{"formula": "aqueous cleavage of the Si-O bond of Si(OH)2-O in the ring Si(OH)2O(SiH2O)4 (a cluster model of SiO2) by HO2⁻ (keeping its O-O bond)", "case": "3 further explicit waters, etchant at 1 mol/L, associative path", "xc": "B3LYP-D4/C-PCM", "remark": "this method missed its lab check", "ΔG(lower → upper point) at T = 25 °C using the barrier-determining pair from ωB97M-V [kJ mol⁻¹]": 70.8}
{"formula": "aqueous cleavage of the Si-C bond of SiF3-C≡CH (a cluster model of a low-k film, as made or after a plasma) by OH⁻", "case": "3 further explicit waters, etchant at 1 mol/L, associative path", "xc": "B3LYP-D4/C-PCM", "remark": "this method missed its lab check", "ΔG(lower → upper point) at T = 25 °C using the barrier-determining pair from ωB97M-V [kJ mol⁻¹]": 104.4}
{"formula": "the aqueous cleavage of the Si-N bond of Si(OH)3-N(SiH3)2 (a cluster model of silicon nitride) by H3PO4 with H3O⁺", "case": "3 further explicit waters, etchant at 1 mol/L, its parts already together, associative path", "xc": "B3LYP-D4/C-PCM", "remark": "this method missed its lab check; ωB97M-V's Si-N barriers are far below those from measured etch rates", "ΔG(lower → upper point) at T = 25 °C using the barrier-determining pair from ωB97M-V [kJ mol⁻¹]": 52.4}
{"formula": "Sn-O scission by HF(aq) in Sn(CH3)2(OH)-OSn(OH)2CH3 (Sn-oxo resist cluster model)", "case": "3 further explicit waters, etchant at 1 mol/L, a path on which the metal first binds the new group", "xc": "B3LYP-D4/C-PCM", "remark": "this method missed its lab check; the metal has fewer neighbors than in many solids, so may react far more easily than its film; the metal may hold too few waters; ωB97M-V's barriers on metals are below measured ones; forms with a further bridge, which can be much lower, were left out", "ΔG(lower → upper point) at T = 25 °C using the barrier-determining pair from ωB97M-V [kJ mol⁻¹]": 24.5}